First-principles data

At the r²SCAN+rVV10 level, a (1 0 1)-oriented surface of Al1 Cl4 Sb2 Se2 in P-1, #2 (slab: large) shows a ΔE$_{ads}$(CO) with the XC functional of this run of -0.23 eV.
According to r²SCAN+rVV10, the (10-1) surface of CsZnBr3 in C2/c has a ΔE$_{ads}$(CO) with the XC functional of this run of -0.19 eV.